Computed values

crystal & case & theory & remark & quadrupole coupling C_Q of ¹⁷O [MHz] & field-gradient asymmetry η \\
\hline
amorphous InGaZnO4 cooled from the melt at 270 K/ps & O atom (bonded to 3 In and 1 Zn at 2.06 to 2.30 Å) (the lower in coupling of 2 such), defect-free, quenched sample 4 & DFT (r2SCAN) & such values missed their lab check; a learned potential made the glass; the sign means little, as η is near 1 & 1.85 & 0.98 \\